First-principles data

F vacancy in CaSn2F6 in P-1 (site 2i at 0.14 0.92 0.4) was studied in r2SCAN+rVV10 with HSE06 band edges, where its emission width at 300 K (hole capture at charge 0) equals 0.64 eV. The V_Sr defect in monoclinic Sr₂CaWO₆ was studied in r2SCAN with HSE06 band edges, where its emission width at 300 K (electron capture at charge -1) equals 0.79 eV. Li on Ca's site in Ca2ThSi8O20 in I422 was studied in r2SCAN with HSE06 band edges (remark: further charges may be stable), where its emission width at 300 K (electron capture at charge 0) equals 0.88 eV. Interstitial W in ceria (CeO2) in Fm-3m was studied in DD-RSH-CAM, where its emission width at 300 K (hole capture at charge +3) equals 0.52 eV. The K_Ba defect in Ba₅Si₂N₆ in P2₁2₁2₁ (4a site at (0.17, 0.74, 0.23)) was studied in r2SCAN with HSE06 band edges (remark: further charges may be stable), where its emission width at 300 K (electron capture at charge 0) equals 0.44 eV. Within HSE06 hybrid DFT, the Sr_Si defect in 4H-silicon carbide in P6₃mc (2a site at (0, 0, 0)) is found to have an emission width at 300 K (hole capture at charge -2) of 0.43 eV. The Er_Na defect in KNaSmTaO₅ in P4/nmm was studied in r2SCAN with HSE06 band edges (remark: further charges may be stable), where its emission width at 300 K (hole capture at charge +1) equals 0.67 eV. The Luᵢ defect in Lu₃B₅O₁₂ in Pmna was studied in r2SCAN with HSE06 band edges, where its emission width at 300 K (hole capture at charge +2) equals 0.69 eV. Within r2SCAN with HSE06 band edges, Ho vacancy in HoAsO4 in I41/amd (remark: further charges may be stable) is found to have an emission width at 300 K (electron capture at charge -2) of 0.76 eV. Sm on Mg's site in Mg2TiO4 in P4122 (site 4c at 0.25 0.25 0.38) was studied in r2SCAN with HSE06 band edges (remark: further charges may be stable), where its emission width at 300 K (hole capture at charge 0) equals 0.67 eV. The N_Si defect in Ir₃Si₅ in P2₁/c (reduced coordinates (0.45, 0.22, 0.31), position 4e) was studied in r2SCAN with HSE06 band edges, where its emission width at 300 K (hole capture at charge -2) equals 0.28 eV. Within DD-RSH-CAM, the Si_N defect in α-silicon nitride (2a site at (0, 0, 0.29)) (remark: further charges may be stable) is found to have an emission width at 300 K (hole capture at charge -1) of 0.65 eV.